LDA on r2SCAN+rVV10 geometries gives a ferroelectric o-phase (Pca21) HfO2 (001) layer between two grounded Ti-terminated TiN (111) contacts (8 cation planes thick, rock-salt TiN strained to fit the film, abrupt single-domain model, polarization counted from cubic fluorite, with 1/2 O removed and 1/2 F added for each outermost cation at its top interface) (remark: not checked against measurements; such voltages were far off in lab checks, mostly with the wrong sign) a built-in voltage (top electron barrier minus bottom, at zero displacement field) of -0.03 V.

HSE06 predicts that a nearest-neighbor Zn_Sn–V_O pair in tetragonal rutile SnO2 (charge +1, spin 1/2, about Cs symmetry, nucleus: Sn with 6 O at 2.04 to 2.08 Å, 4.77 Å from the atom with the most spin, mean of 2 alike) (remark: the isotropic part lacks core polarization) has an isotropic ¹¹⁹Sn hyperfine coupling a of 13.1 MHz and an axial ¹¹⁹Sn hyperfine coupling b (A∥ = a + 2b) of -1.17 MHz.

r2SCAN+rVV10 gives the band of the symmetric N-C stretch of CH3 bonded to N (one mode per cell) at the reacting site after the step O-H* + SiMe3(NMe2) → O-SiMe2(NMe2)* + CH4 on amorphous SiO2 with 4.1 OH per nm² (1.5 nm² cell) (remark: one small patch, and a learned potential made the glass; the product may have lower forms) a mean length of the stretching bonds of 1.473 Å.

PBEsol on r2SCAN+rVV10 geometries gives a capacitor at V = 0 (film: wurtzite Al0.67Sc0.33N (0001), both electrodes: TiN (111) with Ti termination) (8 cation planes thick, ordered alloy with zigzag chains of the rarer cation, rock-salt TiN strained to fit the film, abrupt single-domain model, with 1/3 H added for each outermost cation at its top interface, polarized away from the top interface) (remark: not checked against measurements; the electrode is strained by up to 5.6%; includes any change in the interface's reconstruction) an energy change from the stoichiometric interface (relative to H2 at 0 K, uncorrected) of -0.32 eV per H added.

r2SCAN+rVV10 predicts that N2H4 adsorbed on the clean Cu(100) surface (intact molecule, surface coverage 0.99 nm^-2) (remark: this method missed its lab check) has an adsorption energy (negative if bound) of -1.23 eV.

PBEsol (partly with r2SCAN force constants) + T-matrix and Boltzmann transport predicts that Rh on Ga's site in beta-Ga2O3 (C2/m) (octahedral Ga site, neutral, 1e20 defects/cm³) (remark: the same calculation in r2SCAN missed its lab check) has a mean phonon-defect scattering rate from the mass change alone (1.5 THz) of 0.13 ns⁻¹, a mean phonon-defect scattering rate from the mass change alone (2 THz) of 0.58 ns⁻¹, a mean phonon-defect scattering rate from the mass change alone (3 THz) of 5.0 ns⁻¹, a mean phonon-defect scattering rate from the mass change alone (4 THz) of 14 ns⁻¹ and a mean phonon-defect scattering rate from the mass change alone (6 THz) of 7.0 ns⁻¹.

r2SCAN with half a core hole gives an O atom (neighbours Zn at 1.98 Å (which has 4 O), In at 2.03 Å (6 O), In at 2.06 Å (5 O)) in amorphous 5:1:6 indium-gallium-zinc oxide (non-defective cell, melt-quench realization 5, spectrum broadened by 1 eV, photon energies calibrated using the experimental ZnO peak) (remark: such values missed their lab check; a learned potential made the glass) an onset of the O K-edge absorption (where the cross-section reaches 0.25 Mb) of 530.55 eV, a centroid of the O K-edge absorption (over 528 to 548 eV) of 538.73 eV, a peak energy of the O K-edge absorption (1st of 4 peaks) of 533.2 eV, a peak energy of the O K-edge absorption (2nd of 4 peaks) of 536.8 eV, a peak energy of the O K-edge absorption (3rd of 4 peaks) of 538.6 eV and a peak energy of the O K-edge absorption (4th of 4 peaks) of 547.2 eV.

r2SCAN on HSE06 geometries gives As on Ga's site next to a vacancy of Ga in zinc-blende GaAs (F-43m) (charge 0, spin 1/2, about C1 symmetry, nucleus: As with 3 Ga at 2.43 to 2.46 Å, with the most spin) (remark: probably depends on the cell's size; rough, as it's sensitive to the k-mesh) a quadrupole coupling eQVzz/h of ⁷⁵As of 58.7 MHz.

HSE06 predicts that a nearest-neighbor V_O–H_i pair in zircon-type ZrSiO4 (charge 0, spin 1/2, about Cs symmetry, nucleus: Zr with 7 O at 2.14 to 2.29 Å, with the most spin) (remark: not checked against measurements; this charge is never the stable one) has a quadrupole coupling eQVzz/h of ⁹¹Zr of 13.0 MHz and a field-gradient asymmetry η of 0.73.

HSE06 gives the C_O defect in A-La2O3 (charge 0, spin 1, on the O site with 6 La at a mean 2.73 Å, about C2h symmetry, nucleus: La with 7 O at 2.36 to 2.74 Å, 5.14 Å from the atom with the most spin, mean of 4 alike) (remark: the isotropic part lacks core polarization) an isotropic ¹³⁹La hyperfine coupling a of 2.74 MHz and an axial ¹³⁹La hyperfine coupling b (A∥ = a + 2b) of 0.33 MHz.

rev-vdW-DF2 gives Al(dmap)(CH3)2 adsorbed on Al-terminated Ni2Al3(10-11) (dmap: 1-dimethylamino-2-propoxide) a zero-point energy change on adsorption of 0.02 eV, a net Bader charge on the adsorbate of -0.32 e, a work function change on adsorption (one adsorbate per 1.93 nm²) of -0.90 eV and a highest harmonic wavenumber of the adsorbate of 3051 cm-1.

r²SCAN predicts that an O atom (bonded to 1 In and 2 Ga; 3.11 Å from the defect) at two interstitial H from a split H2 (charge 0; as one H on metal and a hydroxyl; the metals nearest to either H are In at 1.8 Å, Ga at 2.3 Å, In at 2.7 Å, In at 2.7 Å and In at 2.8 Å) in In-Ga-O in the amorphous phase (In:Ga at. ratio 1:1) (remark: such values missed their lab check; a learned potential made the glass) has a quadrupole coupling C_Q of ¹⁷O of 5.34 MHz and a field-gradient asymmetry η of 0.69.

PBEsol predicts that ZrN (#225) (under uniaxial compression along [100], all other stress components relaxed) has a true compressive stress (at 0.8% compressive strain) of 4.43 GPa, a true compressive stress (at 2% compressive strain) of 12.0 GPa, a true compressive stress (at 4% compressive strain) of 27.3 GPa, a true compressive stress (at 6% compressive strain) of 46.4 GPa, a true compressive stress (at 8% compressive strain) of 69.5 GPa and a true compressive stress (at 10% compressive strain) of 97.2 GPa.

r2SCAN with a full core hole gives an O atom (neighbours Zn at 1.91 Å (which has 3 O), Zn at 1.93 Å (4 O), Zn at 2.02 Å (4 O), Zn at 2.03 Å (4 O)) in In-Zn-O in the amorphous phase (In:Zn at. ratio 1:5) (non-defective cell, melt-quench realization 4, spectrum broadened by 1 eV, photon energies calibrated using the experimental ZnO peak) (remark: not checked against measurements; a learned potential made the glass) a peak cross-section of the O K-edge absorption (1st of 2 peaks) of 0.89 Mb and a peak cross-section of the O K-edge absorption (2nd of 2 peaks) of 0.87 Mb.

B3LYP-D4/C-PCM gives the first intermediate in the aqueous cleavage of the Si-C bond of SiF3-CH2F (a cluster model of a low-k film, as made or after a plasma) by F⁻ (3 further explicit waters, etchant at 1 mol/L, associative path; at this point: adduct) a Si-C distance (bond to the leaving group) of 1.890 Å.

HISS gives an As vacancy near the interface of pseudomorphic In0.5Al0.5As on In0.5Ga0.5As(001) (5.1 Å into the In0.5Al0.5As from interface 1, at a site bonded to 2 Al + 2 In) (remark: one site in one model; one charge is only metastable; includes a wider rearrangement of the stack; the same calculation in HSE06 missed its lab check) a transition level above valence band of In0.5Ga0.5As (-1/-2) of 1.48 eV.

rev-vdW-DF2 gives the band of the C-H stretch of CH3 bonded to N (the lower in wavenumber of 2 such; 2 modes per cell) at the reacting site before the step NMe2* → MeN=CH2* + H* (earlier: NMe2 is adsorbed alone) on bare Ru(0001) (1.0 nm² cell) a mean length of the stretching bonds of 1.121 Å.

r²SCAN gives a suspended (111)-oriented film, 2.84 nm in thickness, of Al2Sc (#227) (25-atomic-layer slab, both surfaces Al-terminated, unrelaxed spacing of 1.64 Å to the subsurface Sc layer, T = 300 K, transport along [10-1]) (remark: not checked against measurements) a ballistic conductance per width (Fermi level shifted by -0.2 eV) of 17.9 G₀/nm, a ballistic conductance per width (Fermi level shifted by -0.1 eV) of 18.1 G₀/nm, a ballistic conductance per width (Fermi level shifted by +0.1 eV) of 13.6 G₀/nm and a ballistic conductance per width (Fermi level shifted by +0.2 eV) of 12.3 G₀/nm.

r²SCAN predicts that the Ni_i defect in Ta2AlC (#194) (remark: not checked against measurements) has a solution energy (against bulk Ni) of -0.02 eV.

LC-ωPBE gives a Si dangling bond (backed by three Si, a centre of the Pb family) near the interface of SiO2 layer on Si(110) (0.9 Å into the Si from interface 1, total charge 0, reaction: Si• + H2S → Si-SH + H) (remark: one path at one site in one model; the bonds that change differ from those named; the released atom ends up bonded, not free; the products have a lower arrangement; not checked against measurements) a reverse barrier of 0.89 eV.

RPBE//rev-vdW-DF2 gives the reaction Hf(CH3O)(MeCp)2(NH2)* → Hf(MeCp)2(NH2)* + CH3O* on Hf/N-terminated HfN(100) an activation barrier from the adsorbed reactant of 1.17 eV.

HSE06 gives the Al_Hf defect in HfZrO4 (#7) (total spin moment of 1 μB in the 0 charge state and 0 μB in the -1 charge state) (remark: the same atoms are lower as another defect) a transition level above valence band (0/-1) of 1.05 eV and a transition level below conduction band (0/-1) of 4.56 eV.

r2SCAN ΔSCF gives a nearest-neighbor Be_Si–F_C pair in 4H-SiC (#186) (4H polytype, charge +1, on the C site with 4 Si at 1.89 Å and the Si site with 4 C at 1.89 to 1.90 Å, atom: Be with 3 C at 1.79 to 1.80 Å, part of the defect) (remark: such values missed their lab check, which had only other elements; functionals differ on Be's initial-state shifts) an initial-state part of the Be 1s shift (relative to Be on Si's site at charge -2) of 1.43 eV and a final-state (screening) part of the Be 1s shift (relative to Be on Si's site at charge -2) of 0.36 eV.

DD-PBE0 on HSE06 geometries gives a nearest-neighbor S_N–V_Ga pair in wurtzite GaN (#186) (charge 0, spin 1, about C1 symmetry, nucleus: Ga with 4 N at 1.93 to 1.95 Å, 1.93 Å from the atom with the most spin) (remark: the isotropic part lacks core polarization) an isotropic ⁶⁹Ga hyperfine coupling a of -50.3 MHz and an axial ⁶⁹Ga hyperfine coupling b (A∥ = a + 2b) of 0.48 MHz.